Calculated properties

* galaxite (manganese aluminate), (001) plane strained biaxially by -1.6%: DFT (r2SCAN) density 4.239 g/cm3, avg. NN distance rNN 1.918 Å, shortest Al nearest-neighbour distance 1.905 Å, longest Al–neighbour distance in the first coordination sphere 1.935 Å, perpendicular strain ε⊥ along the (001) normal 1.911 % [experimental value: unstrained MnAl2O4 (galaxite, Fd-3m): density 4.04 g/cm³ (natural mineral)]
* Al₃Ta₃N₈ (space group P6̄): DFT-PBEsol (remark: doubtful) mh* (harmonic average over directions) 1.367 m₀
* Ge₅SSe₂Te₂ (space group P1), ordering with Cm symmetry, 40% of pairs unlike: SevenNet-l3i5 (machine-learned potential) mean atomic volume 26 Å³/atom
* Co₅Cu (space group P6̄m2): DFT-PBE net magnetic moment μ 1.3 μ_B/atom